Simulation summary

## monoclinic LiNbO3 (P21/c, no. 14), +2% uniaxial strain along [010]
PBEsol results
E(ε) − E(0): 1.578 meV/atom
applied uniaxial stress (σ > 0 for tension): 2.251 GPa

## trigonal B3AlN2P2 (P3m1, no. 156)
RPBE results
hole effective mass m_h* harmonically averaged over directions: 0.391 m_0

## rhombohedral ordered Mg0.5Zn0.5S0.5Se0.5 (R3m, no. 160)
PBE results
average volume per atom: 23.4 Å³ per atom

## orthorhombic ordered Si0.5Ge0.5 (Pmma, no. 51), -3% biaxial strain in the (100) plane, other dimensions held
Tersoff (force field) results
minimum optical phonon frequency ω_min at the Γ point (imaginary modes negative): 179.2 1/cm

## hexagonal Y2SSe2 (P-6m2, no. 187)
PBE results
E_form: -1.72 eV/atom

## hexagonal Zr4CdAlC2 (P-6m2, no. 187), -0.75% biaxial strain in the (0001) plane
PBE results
lattice parameter a: 3.296 Å
lattice parameter c: 15.02 Å
ρ_calc: 6.207 g/cm^3
mean nearest-neighbor separation: 2.495 Å
shortest Cd nearest-neighbour distance: 3.219 Å
longest center-to-vertex distance in the Cd coordination polyhedron: 3.296 Å

## NaCl-type SrSe
GW (G0W0@PBE) results
calculated electronic band gap: 3.57 eV
expt.: band gap = 3.81 eV (NaCl type, single crystal, 2 K, indirect, X conduction band to Γ valence band)

## ZrPtS4, ultrathin sheet, +2% uniaxial strain in its plane, at right angles to a shortest lattice vector, other dimensions held
GFN1-xTB (tight binding) results
remark: without LO-TO splitting
highest Γ-point phonon frequency: 303 1/cm